First-principles data

Q: What does DFT (r2SCAN) give for V$_2$CoNiSiGe (I2$_1$2$_1$2$_1$, No. 24) (remark: doubtful)?
A: The electronic DOS in a window of about ±0.4 eV centered on the Fermi energy is 0.503 states/eV per atom and the spin polarization near the Fermi level is 81.08 %.

Task: estimate the DFT (LDA) result for TaNb2WC2 (P3m1).
Answer: electronic DOS in a window of about ±0.4 eV centered on the Fermi energy 0.379 states/eV per atom

Task: estimate the LAK result for ZrTiNi$_8$As$_4$ (Cmmm, No. 65).
Answer: electronic DOS in a window of about ±0.4 eV centered on the Fermi energy 0.716 states/eV per atom

Task: estimate the PBE+D2 result for an atomically thin sheet of TiVCr$_2$O$_4$Cl$_4$.
Answer: electronic DOS in a window of about ±0.4 eV centered on the Fermi energy 0.418 states/eV per atom, spin polarization near the Fermi level 83.48 % and largest single-site spin moment (m$_{max}$) 2.467 μ_B

Q: What does revPBE give for a neutral Al-on-Cu antisite in theta-Al2Cu (I4/mcm) (24-atom cell)?
A: The electronic DOS in a window of about ±0.4 eV centered on the Fermi energy is 0.309 states/eV per atom.

Q: What does DFT (PBE) give for the neutral C vacancy in HfZr$_2$CN$_2$ (P$\bar{3}$m1, No. 164) (24-atom simulation cell)?
A: The electronic DOS in a window of about ±0.4 eV centered on the Fermi energy is 0.287 states/eV per atom.

Task: estimate the BLYP result for Sb substituting for Sn (next to 1 Si and 3 Sn) in Sn$_2$Si$_3$ (C2/m, No. 12) (1 out of 12).
Answer: electronic DOS in a window of about ±0.4 eV centered on the Fermi energy 0.182 states/eV per atom

Q: What does DFT (PBE) give for MnP-type palladium monogermanide (Pnma, No. 62)?
A: The electronic DOS in a window of about ±0.4 eV centered on the Fermi energy is 0.287 states/eV per atom.

Task: estimate the DFT (PBE) result for a neutral C vacancy (site 2 of 2) in ZrTa2C3 (Immm) (30-atom cell).
Answer: electronic DOS in a window of about ±0.4 eV centered on the Fermi energy 0.298 states/eV per atom

Q: What does LAK give for SnGe$_2$Si$_7$C$_2$ (Cm, No. 8)?
A: The electronic DOS in a window of about ±0.4 eV centered on the Fermi energy is 0.081 states/eV per atom.

Task: estimate the r2SCAN+rVV10 result for N substituting for O in zinc-blende copper(II) oxide (x_N = 25%).
Answer: electronic DOS in a window of about ±0.4 eV centered on the Fermi energy 0.745 states/eV per atom

Task: estimate the DFT (PBE) result for Hf substituting for Zr in ZrTiSi4 (F222) (25% Hf).
Answer: electronic DOS in a window of about ±0.4 eV centered on the Fermi energy 0.353 states/eV per atom

Task: estimate the DFT (r2SCAN) result for NbWTe₄ (P6̄m2).
Answer: electronic DOS in a window of about ±0.4 eV centered on the Fermi energy 0.440 states/eV per atom

Task: estimate the DFT (LDA) result for Ti substituting for Sc in ScVBr6 (P-31m) (1 in 6) (remark: doubtful).
Answer: electronic DOS in a window of about ±0.4 eV centered on the Fermi energy 0.478 states/eV per atom and spin polarization near the Fermi level 83.73 %

Task: estimate the DFT (PBE) result for ZrTiH$_2$ (Pmmm, No. 47).
Answer: electronic DOS in a window of about ±0.4 eV centered on the Fermi energy 0.609 states/eV per atom

Task: estimate the DFT (PBEsol) result for ZrTi$_3$Si$_8$ (Cm, No. 8).
Answer: electronic DOS in a window of about ±0.4 eV centered on the Fermi energy 0.280 states/eV per atom

Q: What does LAK give for Pt$_2$Ge (P31m, No. 157)?
A: The electronic DOS in a window of about ±0.4 eV centered on the Fermi energy is 0.199 states/eV per atom.

Q: What does WC give for the neutral Fe vacancy in FePdSi$_4$ (R$\bar{3}$m, No. 166) (24-atom simulation cell)?
A: The electronic DOS in a window of about ±0.4 eV centered on the Fermi energy is 0.372 states/eV per atom.

Task: estimate the DFT (LDA) result for NbW$_3$S$_4$Se$_4$ (P3m1, No. 156).
Answer: electronic DOS in a window of about ±0.4 eV centered on the Fermi energy 0.202 states/eV per atom

Q: What does DFT (PBEsol) give for Fe substituting for Pt (site 2 of 2) in PtPdGeSi (Pm, No. 6) (1 out of 8)?
A: The electronic DOS in a window of about ±0.4 eV centered on the Fermi energy is 0.274 states/eV per atom.

Task: estimate the DFT (LDA) result for neutral H at an interstitial site in niobium gallium carbide (Nb$_2$GaC) (P6$_3$/mmc, No. 194) (32-atom simulation cell).
Answer: electronic DOS in a window of about ±0.4 eV centered on the Fermi energy 0.372 states/eV per atom

Task: estimate the DFT (r2SCAN) result for the neutral S vacancy in zirconium sulfocarbide MAX phase (32-atom simulation cell).
Answer: electronic DOS in a window of about ±0.4 eV centered on the Fermi energy 0.266 states/eV per atom

Q: What does DFT (LDA) give for Al substituting for Ge (site 6 of 7) in Ge7C (Cm) (14.3% Al) (remark: doubtful)?
A: The electronic DOS in a window of about ±0.4 eV centered on the Fermi energy is 0.137 states/eV per atom.

Q: What does DFT (PBE) give for Ta substituting for Ti in antiperovskite Ti3InC (Pm-3m) (8.33% Ta)?
A: The electronic DOS in a window of about ±0.4 eV centered on the Fermi energy is 0.721 states/eV per atom.

Task: estimate the GFN1-xTB (tight binding) result for In substituting for W (site 2 of 2) in NbW$_2$MoSe$_8$ (P3m1, No. 156) (1 out of 8) (remark: doubtful: it relaxed to a cell whose proportions differ from the given one's by over 8%).
Answer: electronic DOS in a window of about ±0.4 eV centered on the Fermi energy 0.456 states/eV per atom

Q: What does DFT (PBE) give for Co substituting for Ni in NiSi2 (Fm-3m) (12.5% Co)?
A: The electronic DOS in a window of about ±0.4 eV centered on the Fermi energy is 0.261 states/eV per atom.

Task: estimate the DFT (PBEsol) result for Hf3ZrMo2N6 (R3).
Answer: electronic DOS in a window of about ±0.4 eV centered on the Fermi energy 0.428 states/eV per atom

Q: What does DFT (r2SCAN) give for an atomically thin sheet of HfMo$_2$S$_6$?
A: The electronic DOS in a window of about ±0.4 eV centered on the Fermi energy is 0.512 states/eV per atom and the maximum zone-centre phonon frequency ω$_{max}$ of the modelled cell is 383.0 1/cm.

Task: estimate the DFT (PBEsol) result for Zn substituting for Al (site 1 of 4) in Al$_4$HfZrC$_5$ (R3m, No. 160) (1 out of 12).
Answer: electronic DOS in a window of about ±0.4 eV centered on the Fermi energy 0.201 states/eV per atom

Q: What does DFT (LDA) give for HfZrWMo$_3$ (R3m, No. 160)?
A: The electronic DOS in a window of about ±0.4 eV centered on the Fermi energy is 0.568 states/eV per atom.

Q: What does DFT (PBEsol) give for Fe$_2$Co$_3$Ni$_3$ (Pmmm, No. 47)?
A: The electronic DOS in a window of about ±0.4 eV centered on the Fermi energy is 0.909 states/eV per atom, the spin polarization near the Fermi level is -52.29 % and the largest single-site spin moment (m$_{max}$) is 2.707 μ_B.

Q: What does DFT (PBE) give for TiHf$_3$C$_3$N (R3m, No. 160)?
A: The electronic DOS in a window of about ±0.4 eV centered on the Fermi energy is 0.153 states/eV per atom.